Calculated properties

Q: What does DFT (r2SCAN) give for an O atom (bonded to 3 In and 1 Zn; 2.98 Å from the defect) at an O vacancy holding one H (charge -1; as H on metal; the missing O was bonded to 2 In and 2 Zn; nearest metals In at 2.0 Å, Zn at 2.0 Å, In at 2.5 Å, Zn at 2.8 Å and Ga at 3.6 Å) in a-InGaZnO4 (remark: such values missed their lab check; a learned potential made the glass; it may ionize in a larger cell; metals trap two of the electrons, and in HSE06 such forms are almost never as stable as charge +1; the sign means little, as η is near 1)?
A: The quadrupole coupling C_Q of ¹⁷O is 2.55 MHz and the field-gradient asymmetry η is 0.93.